Simulation summary

phonons alone in PBEsol, with the spins held in order, at 300 K gives MgCo2 (space group P63/mmc) a phonon-limited mean free path of electrons at 300 K of 20.8 nm and a phonon-limited resistivity at 300 K of 11.45 μΩ cm.
phonons alone in PBEsol, with the spins held in order, at 300 K predicts that Fe3 Pd5 (space group Cmmm) has a phonon-limited mean free path of electrons at 300 K of 68.2 nm and a phonon-limited resistivity at 300 K of 2.73 μΩ cm.